Calculated properties

amorphous MoO3 with 4.1 OH per nm² (a model of molybdenum's native oxide), carrying the product of O-H* + Ru(EtCp)2 → O-Ru(EtCp)* + EtCpH, reaction Ru(EtCp)* + H2 → RuH* + EtCpH, 1.46 nm² supercell | r2SCAN+rVV10 (remark: not checked against measurements; one patch of a glass that a learned potential made) | net reaction energy with reactants and products at infinite separation: 2.25 eV
clean (110) facet of W, reaction HfCp(NMe2)3 → Hf(C5H5)(NMe2)2* + NMe2* (HfCp(NMe2)3 = (cyclopentadienyl)tris(dimethylamido)hafnium) at a full inhibitor layer of ethanethiol (bound by EtSH → C2H5S* + ½ H2; 6.1 per nm²), surface cell area 1.48 nm², p = 10 Pa | transition-state theory on optB88-vdW//r2SCAN+rVV10 (remark: not checked against measurements; from a constrained structure, not a true saddle; with estimated vibrations) | log10 of the first-order rate constant for reaction of the adsorbed species, in s⁻¹, at 250 °C: -47.5